DFT results

Ni$_3$Pt$_4$W$_2$ (space group C2/m), (001) surface, d$_{slab}$ = 15.1 Å by r2SCAN meta-GGA → work function Φ 4.99 eV
MgPdGa (space group I4mm), (100) surface, 4.9 Å film by WC → work function Φ 3.81 eV
MgZrZn2, (110) film, about 12 Å thick, with Hf for the outermost Mg by SOGGA → work function Φ 4.22 eV
Zn$_2$Pd$_3$Nb (space group P4/mmm), (110) surface, d$_{slab}$ = 4.0 Å by optPBE-vdW → work function Φ 4.62 eV
Ga$_2$RhMg$_3$ (space group Immm), (001) surface, d$_{slab}$ = 7.7 Å by BEEF-vdW → work function Φ 3.77 eV
Rh$_3$W (space group Pmmn), (001) surface, d$_{slab}$ = 9.5 Å by HSEsol → work function Φ 5.10 eV
SnZrMg (space group P4/nmm), (100) surface, d$_{slab}$ = 10.2 Å by DFT (PBEsol) → work function Φ 3.89 eV
AlCoTi (space group I4mm), (100) surface, d$_{slab}$ = 5.6 Å by HSE06 hybrid DFT → work function Φ 3.52 eV